We ran r²SCAN on a Si dangling bond (backed by three Si) with added OH near the interface of SiO2 on Si0.75Ge0.25(001) strained to Si (0.8 Å from interface 2 on the Si<sub>0.75</sub>Ge<sub>0.25</sub> side) (remark: one site in one model; the site was built around H, so may be tight; a lower structure may be missing; its depth differs with its charge; not checked against measurements) and found that its ΔE<sub>rxn</sub> for passivation against O<sub>2</sub> and H<sub>2</sub> molecules at a mid-gap E<sub>F</sub> of Si<sub>0.75</sub>Ge<sub>0.25</sub> (negative exothermic) is -4.09 eV and its reaction energy for defect + H<sub>2</sub>O → passivated defect + 1/2 H<sub>2</sub> (negative if exothermic), Fermi level at midgap of Si<sub>0.75</sub>Ge<sub>0.25</sub> is -1.61 eV.